DFT results

## MnGa2 (P4/mmm)
DFT (r2SCAN) results
single-axis rms displacement u_rms (Mn, 298 K): 0.069 Å
single-axis rms displacement u_rms (Ga, 298 K): 0.094 Å

## Cs2CrH4F10 (P21/c)
r²SCAN+U and HSE06 results
vibrational frequency with the highest IR intensity: 3081 cm-1
absolute infrared intensity of the most intense band: 3762 km/mol
total intensity of the IR-active modes: 14309 km/mol
highest LO frequency of the IR-active modes: 3388 cm-1

## Ga2SeS2 (Cc)
DFT (r2SCAN) results
vibrational frequency with the highest IR intensity: 338 cm-1
absolute infrared intensity of the most intense band: 290 km/mol
total intensity of the IR-active modes: 1431 km/mol
highest LO frequency of the IR-active modes: 422 cm-1

## MgGa2Te4 (#121), absolute temperature 600 K
r²SCAN+rVV10 results
κ_ph ∥ a: 3.8 W/(m·K)
lattice contribution to the b-axis thermal conductivity: 3.8 W/(m·K)
κ_L along c: 1.6 W/(m·K)

## rhodium diarsenide (#14)
DFT (r2SCAN) results
percentage change in lattice constant a for a volume change of 1%: 0.33
Δb/b (%) per 1% ΔV/V: 0.29
percent change in lattice parameter c per 1% change in volume: 0.30

## Si2BAs (#122), absolute temperature 600 K
DFT (r2SCAN) results
median free path ℓ of the phonons that carry heat: 160 nm
median velocity of the phonons responsible for heat conduction: 4.2 km s⁻¹
τ_median of heat-conducting phonons: 31 ps

## SnB2S4 (#66)
hybrid DFT (HSE06) results
high-frequency dielectric constant ε_∞: 7.32
refractive index n: 2.71
double refraction: 0.186
sub-gap reflectivity R: 0.212
electronic polarizability α_e: 21.2 Å³ per formula unit

## C2H6MnO6P2 (#2)
r²SCAN+rVV10 and HSE06 results
vibrational frequency with the highest IR intensity: 2890 cm-1
absolute infrared intensity of the most intense band: 5199 km/mol
total intensity of the IR-active modes: 12445 km/mol
highest LO frequency of the IR-active modes: 3099 cm-1

## ScTaS4 (#10), mobile electrons
r²SCAN + spin-orbit coupling results
remark: The undoped crystal's own electrons and holes change the coefficient by 10 μV/K or more up to 10¹⁹ per cm³ at 600 K and up to 10²⁰ at 900 K, and the second set's often at heavier doping and lower temperature too. Those values hang on the gap, and on giving electrons and holes the same relaxation time. r2SCAN usually makes a gap too narrow. HSE06 gives these bands a gap of 0.70 eV
Seebeck coefficient S at T = 300 K and doping concentration 1e+18 cm⁻³: -497 μV/K
Seebeck coefficient S at T = 300 K and doping concentration 1e+19 cm⁻³: -314 μV/K
Seebeck coefficient S at T = 300 K and doping concentration 1e+20 cm⁻³: -160 μV/K
Seebeck coefficient S at T = 300 K and doping concentration 1e+21 cm⁻³: -44 μV/K

## HgAl2Te4 (#82)
r²SCAN+rVV10 and r²SCAN results
piezoelectric stress coefficient e_33 maximized over crystal orientation: 0.21 C m⁻²
highest longitudinal piezoelectric charge constant d: 4.1 pC/N
highest shear-mode piezoelectric charge coefficient: 7.6 pC/N
magnitude of the hydrostatic piezoelectric strain constant: 0.0 pC/N
effective g_33 along the optimum direction: 38.0 mV m/N
maximum piezoelectric coupling k² for the thickness mode: 0.6 %

## CaNb2O4 (#57), absolute temperature 600 K
DFT (r2SCAN) results
median free path ℓ of the phonons that carry heat: 26 nm
median velocity of the phonons responsible for heat conduction: 4.4 km s⁻¹
τ_median of heat-conducting phonons: 5.7 ps

## Ti2AlC MAX phase (#194)
DFT (r2SCAN) results
compressive thermal stress along a per unit temperature rise in a fixed cell at 300 K: 3.1 MPa/K
thermal pressure slope ∂P_th/∂T along b at 300 K: 3.1 MPa/K
c-axis thermal pressure coefficient at 300 K: 2.7 MPa/K

## MgZnS2 (Pmn21), holes
r²SCAN + spin-orbit coupling results
Seebeck coefficient S at T = 900 K and doping concentration 1e+18 cm⁻³: 763 μV/K
Seebeck coefficient S at T = 900 K and doping concentration 1e+19 cm⁻³: 565 μV/K
Seebeck coefficient S at T = 900 K and doping concentration 1e+20 cm⁻³: 368 μV/K
Seebeck coefficient S at T = 900 K and doping concentration 1e+21 cm⁻³: 184 μV/K

## PdPS (Pbcn), at 600 K
r²SCAN+rVV10 results
lattice thermal conductivity (k_L): 10 W/(m·K)
lattice thermal conductivity without isotope scattering: 10 W/(m·K)
κ_ph with boundary scattering for 100 nm grains: 5.7 W/(m·K)
lattice thermal diffusivity α_L: 4.6 mm²/s
ρc_v: 2.19 MJ/(m³ K)
heat-capacity-weighted mean anharmonic linewidth relative to frequency (%): 1.4

## alpha-BeH2 (Ibam)
DFT (r2SCAN) results
high-frequency edge of the phonon DOS: 2085 cm-1
frequency of the highest longitudinal optical (LO) mode at the Γ point: 2085 cm-1
mean vibrational frequency: 991 cm-1
Debye temp. (from avg. phonon frequency): 1902 K
widest phononic band gap: 490 cm-1
zero-point vibrational energy: 184.4 meV atom⁻¹

## RbAuTe (Pmma)
DFT (r2SCAN) results
hole Fröhlich mass: 0.65 m0
Fröhlich-model mass m* of conduction electrons: 0.56 m0

## ZrMnSi (Pnma)
DFT (r2SCAN) results
centroid of the Zr-projected phonon DOS: 176 cm-1
centroid of the Mn-projected phonon DOS: 207 cm-1
centroid of the Si-projected phonon DOS: 320 cm-1

## CrPSeS3 (#12)
r²SCAN+rVV10 results
high-frequency edge of the phonon DOS: 600 cm-1
frequency of the highest longitudinal optical (LO) mode at the Γ point: 600 cm-1
mean vibrational frequency: 259 cm-1
Debye temp. (from avg. phonon frequency): 497 K
widest phononic band gap: 102 cm-1
zero-point vibrational energy: 48.2 meV atom⁻¹

## Rb3MnH5 (#140)
r²SCAN and HSE06 results
high-frequency dielectric constant ε_∞: 2.85
lattice contribution to the static dielectric constant: 5.19
refractive index n: 1.69
double refraction: 0.016
sub-gap reflectivity R: 0.066
electronic polarizability α_e: 17.2 Å³ per formula unit

## Ag2BeGeO4 (#82)
DFT (r2SCAN) results
powder SHG coefficient: 11.7 pm/V
largest second-harmonic generation d coefficient for all-parallel polarisations: 16.0 pm/V
Miller's delta: 0.316 pm/V

## Ba4InNbO8 (#65)
DFT (r2SCAN) results
electron Fröhlich parameter α_e: 3.63
electron-polaron binding energy E_b: 221 meV
electron polaron effective mass: 3.1 m0
dimensionless Fröhlich hole–phonon coupling constant: 4.26
polaronic binding energy of a hole: 262 meV
h⁺ polaron eff. mass: 5.3 m0

## lithium chromate(V) (#19)
r²SCAN+U results
average on-site force constant of Li: 72 N/m
average on-site force constant of Cr: 733 N/m
average on-site force constant of O: 232 N/m

## CsTmS2 (#166), absolute temperature 600 K
r²SCAN+rVV10 results
wavenumber below which modes carry 50% of the heat in a polycrystal with 100 nm grains: 57 cm-1
wavenumber below which modes carry 90% of the heat in a polycrystal with 100 nm grains: 114 cm-1

## BiV3O9 (#20), hole transport
r²SCAN + spin-orbit coupling results
(S²σ/τ)_max at T = 300 K: 14 ×10¹⁰ W/(m K² s)
(S²σ/τ)_max at T = 600 K: 18 ×10¹⁰ W/(m K² s)
(S²σ/τ)_max at T = 900 K: 17 ×10¹⁰ W/(m K² s)